DFT results

[r2SCAN] ZnRb5GeBr3 [P4/mmm, No. 123]: average volume per atom = 43 Å3/atom
[r2SCAN+rVV10] SnAlInO5 [Pbam, No. 55]: average volume per atom = 11 Å3/atom
[r2SCAN] YGe3N3 [P-3m1, No. 164]: average volume per atom = 16 Å3/atom
[r2SCAN+U] Lu2VO5 [C2/c]: average volume per atom = 13 Å3/atom
[r2SCAN] BeCo5Mn2 [Amm2, No. 38]: average volume per atom = 11 Å3/atom
[r2SCAN+U] VAu5O4 [P-1, No. 2]: average volume per atom = 17 Å3/atom
[r2SCAN+rVV10] La3NbS5 [C2/m]: average volume per atom = 24 Å3/atom
[r2SCAN] Al3C [P2_1/m, No. 11]: average volume per atom = 14 Å3/atom
[r2SCAN+rVV10] Mg2SeBr2 [R-3m, No. 166]: average volume per atom = 24 Å3/atom
[r2SCAN] Os2Si [Pnma, No. 62]: average volume per atom = 13 Å3/atom
[r2SCAN] Mn3Ir [P63/mmc]: average volume per atom = 14 Å3/atom
[r2SCAN] AlWCa2 [P-1, No. 2]: average volume per atom = 30 Å3/atom